Calculated properties

| crystal | symmetry | system | method | remark | result |
|---|---|---|---|---|---|
| CaAgSeCl | R-3m | Pb at the Ag position, substituted fraction x = 1/8 | GAM | - | total magnetic moment per cell 0.927 Bohr magnetons; largest local spin magnetic moment μ_spin 0.086 Bohr magnetons |
| ordered BeSn0.5Ge0.5P2 | I-4 | (100) slab, film 7.9 angstroms in thickness | r2SCAN | doubtful: the cells may differ in a second way, such as a distortion that only some of them made, so their differences needn't come from the stated change | specific surface energy 1.2 J/m² |
| Li3AlGa2O6 | Cm | (010) slab, film 9.2 angstroms in thickness | HSE12 | - | electron affinity χ 3.3 eV |
| Mg3Cd3S5Te | Cm | P at the S position (site 3 of 5), substituted fraction x = 1/15 | PBEsol | - | ΔE_sub 2.3 eV |
| W7Mo5 | Cmmm | neutral W vacancy (site 3 of 3), 24-atom cell | r²SCAN-L | - | electronic density of states near the Fermi level (within about 0.4 eV) 0.599 states/eV per atom |
| Ge6SnSe8 | - | neutral Se vacancy (next to 2 Ge and 1 Sn) in a sheet, 30 atoms per supercell | r2SCAN | - | electron affinity χ 4.4 eV |
| Ca2PbSnO6 | P21/c | - | SCAN+rVV10 | - | computed energy gap 2.0 eV |
| Sn3GeSi2 | Cm | - | PBEsol | - | electronic density of states near the Fermi level (within about 0.4 eV) 0.096 states/eV per atom |